{"compound": "hydroxylated monoclinic HfO2(-111) surface (2.3 terminal OH/nm², 2.3 bridging OH/nm²)", "system": "Cl atom (bonded to Si, and to Hf of the surface; Cl-Si 2.26 Å, Cl-surface Hf 2.70 Å) of intact adsorbed SiCl4, θ = 0.76 nm⁻²", "method": "r2SCAN ΔSCF on r2SCAN+rVV10 geometries", "remark": "its lab check passed, but had no case like this; at best metastable, as a reacted form is lower", "binding energy Eb of the chlorine 2p3/2 level with respect to the vacuum level of the surface without adsorbates (calibrated to one measured line) [eV]": 204.16}